RPBE gives ZrCo₆Si₅Ge [P6mm] (remark: doubtful: it includes the strain energy of another functional's geometry) an alloy formation enthalpy from the P6/mmm parent compounds ZrCo₆Ge₆ and ZrCo₆Si₆ of -10.54 meV atom⁻¹.